DFT results

* Cu2GaAlSe2S2 in C2, (110) surface, ending in Cu over S, Cu, Se and Al, from the bulk band edges: r2SCAN meta-GGA electron affinity (EA) 3.87 eV
* RbH2PO3 (rubidium dihydrogen phosphite) in P21/c, no. 14, (010) facet, top layer H (out of H2O), then Rb (out of RbO), a half layer of P2O2, O (out of RbO), 2 H, O, HO (out of H2O) and O, from the bulk band edges: r2SCAN meta-GGA electron affinity (EA) -0.64 eV
* C8H10Cl2MnN4O2 (010) surface in C2/c, no. 15, top layer 2 Cl, then 4 H (out of C2H4N2), 2 H, 2 O (out of MnC2H2O2), MnC2H2 (out of MnC2H2O2), C2N2 (out of C2H4N2) and 2 C, from the bulk band edges: HSE06 hybrid DFT electron affinity (EA) 4.15 eV
* Sr6YGa(BO3)6 (3-2-12) surface in R-3, no. 148, top layer O, then O and 2 O, from the bulk band edges: HSE06 hybrid DFT electron affinity (EA) 0.74 eV
* LiSr2Fe2N3 (110) surface in C2/c, no. 15, top layer a half layer of N, then LiSrFe, from the bulk band edges: r2SCAN meta-GGA electron affinity (EA) 1.85 eV
* CaV3O7 in Pnma, (100) surface, ending in Ca over 2 O, O and 2 V, from the bulk band edges: HSE06 hybrid DFT electron affinity (EA) 0.39 eV
* AgPdAuF6 (101) surface in P42nm, no. 102, top layer AuF, then F, from the bulk band edges: r2SCAN meta-GGA electron affinity (EA) 6.30 eV
* Y2ZnS4 (121) surface in Pnma, no. 62, top layer a half layer of S, then S, a half layer of S and S, from the bulk band edges: HSE06 hybrid DFT electron affinity (EA) 3.66 eV
* Sr3CuIrO6 in C2/c, (110) surface, ending in SrO over O, from the bulk band edges: r2SCAN meta-GGA electron affinity (EA) 3.03 eV
* perovskite BaZrS3 in Pnma, (001) surface, ending in 2 S over S, from the bulk band edges: r²SCAN+rVV10 electron affinity (EA) 4.95 eV
* Dy3CuGeS7 in P63, (10-10) surface, ending in S over S and Dy, from the bulk band edges: HSE06 hybrid DFT (remark: 4f levels left out) electron affinity (EA) 3.43 eV
* skippenite (Bi2TeSe2), (0001) facet, top layer Se, then Bi, from the bulk band edges: HSE06 hybrid DFT electron affinity (EA) 4.76 eV